Computed values

With LDA + Landauer transport, we obtain for Mn at the Σ5 (210)[001] symmetric tilt grain boundary in fcc Cu (substituting for Cu, 1.17 solute atoms per nm²) (remark: the same calculation in r2SCAN missed its lab check on pure metals' clean boundaries; what a magnetic solute adds depends strongly on the functional; may not be converged) a spin-up RA product of 0.297 fΩ m² and a spin-down channel area-specific resistance of 0.486 fΩ m². Calculations on the (107)[010] symmetric tilt grain boundary in C11b MoSi2 with LAK + Landauer transport (remark: the same calculation in r2SCAN missed its lab check on pure metals' clean boundaries; sensitive to the cell, as the crystal has few channels) yield a specific resistance of 11.8 fΩ m², a R̄ of 57.6 % and an areal Landauer conductance of 0.04874 ×10¹⁵ S/m². Calculations on the exchange of a solute Si atom with a neighboring Mo vacancy in Mo in Im3̄m, no. 229 (d = 2.73 Å, Δ(x, y, z) = (0.5, 0.5, 0.5) in fractional coordinates) with r2SCAN + a wind-force scattering model (remark: this method missed its lab check; its sign is often wrong in transition metals) yield an electromigration wind-force coefficient K, Z*_wind × ρ, with j parallel to the jump vector (negative = force in the direction of electron flow) of 74 micro-ohm cm. Calculations on the band of the scissor of CH2 bonded to C and three Ru (one mode per cell) at the reacting site before the step Et* + H* → C2H6 (earlier: C2H6 dissociates at a bond to H) on pristine Ru(0001) (1.0 nm² surface cell) with DFT (PBEsol) (remark: not checked against measurements) yield an IR intensity per cell with the field normal to the surface of 0.8 km/mol. Calculations on monoclinic (P21/c) Hf0.5Zr0.5O2 with Gd on 12.5% of the cation sites, Ce on 6.25% of the cation sites and compensating vacancies on 3.12% of the O sites (stress-free, one quasi-random Hf13Zr13Gd4Ce2O62 cell) with r2SCAN+rVV10 yield an εr^S (static, mean) of 19.4, a smallest principal value of εr^S (static) of 17.1, an ε2^S (static, ε1^S ≤ ε2^S ≤ ε3^S, principal values) of 19.8 and a largest principal static dielectric constant at fixed strain of 21.3. With r2SCAN+rVV10, we obtain for hafnium-doped wurtzite ZnO (2.08% of the cation sites) with 2.08% compensating cation vacancies (stress-free, Zn₄₆HfO₄₈ SQS supercell, one configuration) a theoretical density of 5.814 g/cm3, an effective polar phonon frequency perpendicular to c of 395 cm-1 and an effective frequency of polar phonons polarised along c of 352 cm-1. Calculations on In adatom on freestanding O-doped divacancy graphene with 4 O atoms substituted at the vacancy edge with rev-vdW-DF2 on r2SCAN+rVV10 geometries (remark: the same calculation in r2SCAN+rVV10 missed its lab check) yield a −ΔE_ads at the most stable site, relative to the free atom of 1.17 eV, a saddle-point energy for permeation relative to the free atom of 1.81 eV, a lowest-energy-site energy with respect to an adatom on the pristine monolayer of -0.22 eV and an energy at the through-sheet saddle point with respect to an adatom on the defect-free sheet of 2.75 eV. Calculations on the complex formed by O in an interstitial position and N in an interstitial position in Si (global-minimum configuration found for each charge state) with r2SCAN meta-GGA yield a min eig(Pij), elastic dipole tensor, q = +1, EF − E_VBM = 0 (positive for expansion) of -3.9 eV, an intermediate principal component of the defect elastic dipole in charge state +1, Fermi energy at the valence-band maximum, positive for a defect that expands the host of 7.2 eV and a highest principal component of the elastic dipole tensor, P_max (charge state +1, Fermi level at the valence band maximum, positive for expansion of the host) of 20.8 eV. Calculations on an In atom (with a share of the trapped electrons; neighbours O at 2.14, 2.19, 2.25, 2.32 and 2.40 Å; nearest metal Zn at 2.73 Å; 2.82 Å from the defect) at interstitial H (charge -1; as a hydroxyl; nearest metals Zn at 2.4 Å, Zn at 2.6 Å, In at 2.8 Å, In at 2.8 Å and In at 2.9 Å) in non-crystalline InGaZnO₄ with r2SCAN meta-GGA (remark: a learned potential made the glass; it may ionize in a larger cell; metals trap two of the electrons, and in HSE06 such forms are almost never as stable as charge +1) yield a change in s-orbital occupation in the atomic sphere relative to the same atom in the defect-free structure of 0.10. Calculations on surface-bound SiClCH₃ on silicon-terminated C54-TiSi₂(111) with rev-vdW-DF2 yield a d_min(Si–Ti), adsorbate Si to surface Ti of 2.54 Å, a shortest bond between an Si atom of the adsorbate and an Si atom of the surface of 2.57 Å, a d_C–H of the adsorbed species of 1.10 Å, a d_C–Si of the adsorbed species of 1.89 Å and a d_Si–Cl of the adsorbed species of 2.12 Å. Calculations on clean alpha-phase Al₂O₃(0001) substrate after NH₃ adsorption (undissociated, 0.73 molecules/nm²) with ωB97M-V//r2SCAN+rVV10 yield an electronic adsorption energy ΔE_ads, exothermic negative of -1.78 eV. Calculations on the surface reaction SiIOCH(CH₂N(CH₃)₂)(CH₃)(ads) → SiOCH(CH₂N(CH₃)₂)(CH₃)(ads) + I(ads) on δ-Ni₂Si(100) (Ni termination, b < a < c setting) with harmonic transition-state theory on RPBE//rev-vdW-DF2 (remark: the saddle is mainly another motion than the bond's breaking) yield a log10(kf/s⁻¹) at 200 °C of 10.1, a log10(kf/s⁻¹) at 300 °C of 10.5, a log10(kf/s⁻¹) at 400 °C of 10.8 and a base-10 logarithm of the per-site reverse rate constant in s⁻¹ at 300 °C and unit coverages of 5.8. Calculations on gaseous GaHBr (name: bromohydridogallium) with ωB97X-D3(BJ) yield a Hirshfeld atomic charge of Ga of 0.31 e, a Hirshfeld atomic charge of H of -0.10 e, a Hirshfeld atomic charge of Br of -0.22 e, a Hirshfeld atomic spin population of gallium of 0.71, a Hirshfeld atomic spin population of hydrogen of 0.16 and a Hirshfeld atomic spin population of bromine of 0.13. With r2SCAN+rVV10, we obtain for Rh(111) with adsorbed WF₆ and no other surface species or termination layer (undissociated, 1.01 molecules/nm²) a sum of the net atomic Bader charges over the adsorbate of -0.79 e and an adsorbate-induced work function change of 1.11 eV. With HSE06 on r2SCAN geometries, we obtain for an O atom (bonded to 2 In and 1 Ga; 1.69 Å from the defect) at interstitial H (charge -1; as a hydroxyl; nearest metals Zn at 2.3 Å, Ga at 2.4 Å, Zn at 2.7 Å, In at 2.8 Å and Ga at 2.8 Å) in In-Ga-Zn oxide (amorphous, 3:1:2 metal atomic ratio) (remark: such values missed their lab check; a learned potential made the glass; it may ionize in a larger cell; metals trap two of the electrons, and in HSE06 such forms are almost never as stable as charge +1; includes a lasting rearrangement of the glass) a ¹⁷O NMR quadrupolar coupling parameter C_Q of 4.39 MHz. With HSE06 hybrid DFT, we obtain for Cl on C's site next to interstitial H in 4H-SiC in P63mc (in its lowest form at each charge) (remark: not checked against measurements) a min eig(Pij), elastic dipole tensor, q = +1, EF − E_VBM = 0 (positive for expansion) of 17.6 eV, an intermediate principal component of the defect elastic dipole in charge state +1, Fermi energy at the valence-band maximum, positive for a defect that expands the host of 21.6 eV and a highest principal component of the elastic dipole tensor, P_max (charge state +1, Fermi level at the valence band maximum, positive for expansion of the host) of 22.9 eV. With HSE06 hybrid DFT, we obtain for a C-for-O substitution in baddeleyite (ZrO₂) (charge -1, spin 1/2, on the O site with 4 Zr at a mean 2.21 Å, about C1 symmetry, nucleus: O with 4 Zr at 2.14 to 2.28 Å, 2.68 Å from the atom with the most spin) (remark: this charge is never the stable one) a p-projected spin magnetization within the atom's PAW sphere of 0.019 electrons. Calculations on Co solute in Mo₂N in I4₁/amd, no. 141 (chemical-potential range limited by precipitation of the pure elements or by vacancies forming spontaneously, without other compounds as competing phases) with PBEsol on r2SCAN geometries (remark: not checked against measurements; the host's order may not be its lowest; the perfect host can distort, which makes this less sure; a lower, rearranged form of the interstitial may be missing; this route is in doubt) yield a Mo-rich equilibrium activation enthalpy of interstitial diffusion, with its most stable site as the zero of energy of 3.97 eV and a N-rich equilibrium activation enthalpy of interstitial diffusion, with its most stable site as the zero of energy of 4.27 eV. With HSE06 hybrid DFT, we obtain for a-In-Ga-Zn-O (In:Ga:Zn = 1:1:2) containing an H_i defect (162-atom supercell, sample 7, EF at the CBM, referenced to ½H₂) (remark: a learned potential made the glass; not checked against measurements) a formation energy at the most stable site in charge state -1 (hydride only at charge -1) of 0.54 eV. With r2SCAN+rVV10, we obtain for the band of the antisymmetric C-H stretch of CH3 bonded to Si (6 modes per cell) at the reacting site after the step Si-H* + SiMe3(NMe2) → Si-SiMe3* + HNMe2 on H/Si₀.₅Ge₀.₅(100)-(2×1) with two H per dimer (one on each atom) (1.2 nm² surface cell) (remark: not checked against measurements; this method's intensities are noisy on Si and Ge, and weak ones by twofold or more; one random arrangement of the alloy; the product may have lower forms) an IR intensity per cell with the field normal to the surface of 16 km/mol. Calculations on the SiBr + H⁺ + 2e⁻ channel in the electron ionization of gas-phase SiHBr with r2SCAN-D4//ωB97X-D3(BJ) (remark: not checked against measurements) yield a thermochemical threshold at 0 K of 16.54 eV. With B3LYP-D4/C-PCM with no outer waters, we obtain for [Ni(C₂H₆O₇P₂)(H₂O)₄] in aqueous solution (octahedral, triplet, ligand bound by 2 phosphoryl O, protonated at alcohol O and phosphoryl O ×2; ligand, in any protonation state: 1-hydroxyethane-1,1-diphosphonate) an oxygen–hydrogen bond length for the most positive hydrogen of 0.973 Å, a vibrational ZPE of 545.1 kJ/mol and a coordination number of nickel of 6. With r2SCAN meta-GGA, we obtain for a Ga atom (bonded to 5 O at 1.91 to 1.99 Å) in amorphous In-Ga-Zn oxide (In:Ga:Zn = 2:1:2) (defect-free, quenched sample 1) (remark: such values missed their lab check; a learned potential made the glass) a gallium-71 quadrupolar coupling C_Q of 10.2 MHz and a quadrupolar asymmetry parameter ηQ of 0.54. Calculations on the reaction Ru(PhEt)(Et-chd) → Ru(PhEt)* + Et-chd (Ru(PhEt)(Et-chd) = (1-ethyl-1,4-cyclohexadiene)(ethylbenzene)ruthenium) at a full inhibitor layer of butylphosphonic acid (bound by BuPO3H2 + OH* → PC4H10O3* + H2O; 3.4 per nm²), less one molecule per cell, on amorphous SiO₂ film surface with an areal OH density of 4.1/nm² (lateral cell area 1.45 nm², under 10 Pa of gas) with transition-state theory on HSE06-D3(BJ)//r2SCAN+rVV10 (remark: not checked against measurements; from a constrained structure, not a true saddle; one patch of a glass that a learned potential made; the constraint may raise the top; the separated products may be too high; the slab has a lower form; the true top may be higher; with estimated vibrations) yield a log10 of the net rate per site in s⁻¹ at 150 °C, ignoring competing reactions of -27.9, a log10 of the net rate per site in s⁻¹ at 250 °C, ignoring competing reactions of -23.0 and a log10 of the net rate per site in s⁻¹ at 350 °C, ignoring competing reactions of -19.6. With transition-state theory on r2SCAN+rVV10, we obtain for the reaction P=O + NH3 → P(NH2)-OH of one molecule with one P=O bond in phosphosilicate glass (PSG) with P:Si = 1:8 (Si₃₂P₄O₇₄ model) (at a 1.46 Å bond chosen as representative, where the P under attack has four O neighbors at 1.46, 1.55, 1.57 and 1.57 Å and the O of the double bond is bonded to 1 P) (remark: not checked against measurements; the glass is a bond-switching model; other bonds change too; no tunnelling or back reaction) a log10 per-bond rate (s⁻¹, equilibrated with 1 bar of gas, 400 °C) of -5.6 and a log10 per-bond rate (s⁻¹, equilibrated with 1 bar of gas, 900 °C) of -0.9. Calculations on a Pt-for-Si substitution in beta-Si₃N₄ in P6₃/m, no. 176 (net spin moment: 1 μB for charge -3, 0 μB for charge -4) with HISS (remark: an unsure charge correction; such values missed their lab check) yield a vertical emission energy for radiative electron capture at charge state -3 of 0.42 eV, an E_abs for electron photoemission to the conduction band from q = -4 (vertical) of 2.91 eV, a vertical optical emission energy, defect to valence band, charge -4 before capture of 3.71 eV and a vertical photoionization energy for hole emission from charge state -3 of 6.20 eV. Calculations on the gas-phase reaction Al(EtCp)Cl2 → Al(CH3)Cl2 + cyclo[C(CH2)CHCHCHCH] with RPBE//PBE0-D3(BJ) (remark: not checked against measurements) yield a reaction enthalpy at 298 K of 89.8 kJ/mol. With PBEsol on HSE06 geometries, we obtain for a P vacancy in GaP (charge 0, spin 1/2, about Cs symmetry, nucleus: Ga with 3 P at 2.39 to 2.49 Å, 3.59 Å from the atom with the most spin) (remark: this charge is never the stable one) an integrated spin magnetization in the atom's Voronoi volume of 0.061 electrons. With B3LYP-D4/C-PCM, we obtain for the aqueous cleavage of the Si-C bond of SiF3-CH3 (a cluster model of a low-k organosilicate) by acid hydrolysis with H3O⁺ (1 further explicit water, etchant at 1 mol/L, associative path) (remark: this method missed its lab check; with so few waters the separated reactants lie too high, so the etchant seems too reactive) a Gibbs free energy increase at 25 °C between the two points that define the ωB97M-V barrier of 216.5 kJ/mol. With ωB97M-V//ωB97X-D3(BJ), we obtain for the electron-impact fragmentation of SiH(SiH₃)₂ gas into the cation Si(SiH₃)₂⁺ and the atomic anion H⁻ (remark: not checked against measurements) a thermochemical threshold at 0 K of 10.04 eV. Calculations on the isolated neutral N–Se diatomic system (lowest state identified, atoms colliding head-on, vs. initial relative kinetic energy) with scalar-relativistic CCSD(T) (remark: not checked against measurements; less sure, as one determinant describes the pair poorly) yield an apsis of the collision at 300 eV of 0.592 Å. Calculations on SrTiO₃ in Pm3̄m, no. 221 (cubic perovskite structure, relaxed shear deformation along [11̄0] on (110)) with r2SCAN meta-GGA (remark: this method missed its lab check; in r2SCAN the structure is unstable, or nearly so, even before it's strained; earlier instabilities weren't tested) yield a theoretical strength in shear τth (first local maximum of the Cauchy stress) of 23.3 GPa.